[HSE06] Ca3MoO6 [P21/c]: calculated band gap Eg = 3.89 eV
[r2SCAN] NdIrIn2 [Cmcm] (remark: 4f levels left out): calculated band gap Eg = 0.00 eV
[DD-r²SCANH with spin-orbit coupling] YSiSe3 [P21/c]: calculated band gap Eg = 2.94 eV
[HSE06] Ti8RhAl15O40 [Cm]: calculated band gap Eg = 3.62 eV
[r²SCAN+rVV10] Sn3CrAg8Te4S8 [Fmm2]: calculated band gap Eg = 0.19 eV
[HSE06] Nb3NaO8 [P21/c]: calculated band gap Eg = 4.63 eV
[HSEsol] ZnCd8Hg3S12 [P1]: calculated band gap Eg = 1.63 eV
[r2SCAN] Ga2GeS [I-42d]: calculated band gap Eg = 1.16 eV